Simulation summary

Q: What does PBEsol give for FeIr₄In₃ (P4/mmm) (-2.4% biaxial strain parallel to (001))?
A: The volume is 15.5 A^3/atom.

Q: What does r²SCAN give for Ta4VCr5 (P4/mmm)?
A: The volume is 14.2 A^3/atom.

Task: estimate the PET-OMAD-S (machine-learned potential) result for Ag₂Cu₄Pt (Imm2).
Answer: volume 13.5 A^3/atom

Q: What does r²SCAN give for Pb₂SnNb₃O₉ (Cmmm)?
A: The volume is 13.3 A^3/atom.